Al3AsSb2 [P3m1] by PET-MAD-S 1.6+D3(BJ) (machine-learned potential) => minimum optical phonon frequency ω_min at the Γ point (imaginary modes negative) 47.33 1/cm
In2AlN2Sb [I-4m2] by PET-MAD-S 1.6 (machine-learned potential) => minimum optical phonon frequency ω_min at the Γ point (imaginary modes negative) -65.02 1/cm
SnC8Si [Cm] by PET-OMat-S (machine-learned potential) => minimum optical phonon frequency ω_min at the Γ point (imaginary modes negative) 158.8 1/cm
Cs2CuAlBr6 [Fm-3m] by DFT-PBE => minimum optical phonon frequency ω_min at the Γ point (imaginary modes negative) -55.87 1/cm
TiO2 [P42/nmc] by DFT-PBE (remark: doubtful) => minimum optical phonon frequency ω_min at the Γ point (imaginary modes negative) -49.77 1/cm
Sc2H3P3O9 [P63/m], +1.2% (0001) biaxial strain by SevenNet-0 (machine-learned potential) => minimum optical phonon frequency ω_min at the Γ point (imaginary modes negative) 75.15 1/cm
W2Se3S, two-dimensional (2D) nanosheet by Stillinger-Weber (force field) => minimum optical phonon frequency ω_min at the Γ point (imaginary modes negative) 119.8 1/cm
CoPt2Si6 [I4/mmm] by PET-OMat-S (machine-learned potential) => minimum optical phonon frequency ω_min at the Γ point (imaginary modes negative) 64.59 1/cm
beryllium silicon nitride (BeSiN2) [P-6m2] by PET-MAD-S 1.6 (machine-learned potential) => minimum optical phonon frequency ω_min at the Γ point (imaginary modes negative) -408.0 1/cm
zirconium ditelluride (ZrTe2), two-dimensional (2D) nanosheet by PET-OMAD-S (machine-learned potential) => minimum optical phonon frequency ω_min at the Γ point (imaginary modes negative) 99.29 1/cm
cubic tungsten(VI) oxide, -2% (110) biaxial strain by DFT-PBEsol => minimum optical phonon frequency ω_min at the Γ point (imaginary modes negative) -284.4 1/cm
WTiO4 [Cmmm] by PET-MAD-S 1.6 (machine-learned potential) => minimum optical phonon frequency ω_min at the Γ point (imaginary modes negative) 109.2 1/cm
Cd4SSe2Te [P3m1], -2% (0001) biaxial strain by DFT-PBEsol => minimum optical phonon frequency ω_min at the Γ point (imaginary modes negative) 22.25 1/cm
Sn2PbSi [P-4m2] by PW91 => minimum optical phonon frequency ω_min at the Γ point (imaginary modes negative) 34.09 1/cm
CdHgSTe [P3m1], +2% biaxial strain in the (0001) plane, other dimensions held by DFT-PBEsol => minimum optical phonon frequency ω_min at the Γ point (imaginary modes negative) 24.61 1/cm
SnF2Br2 [Cmmm], -2.4% (010) biaxial strain by rVV10 => minimum optical phonon frequency ω_min at the Γ point (imaginary modes negative) 34.29 1/cm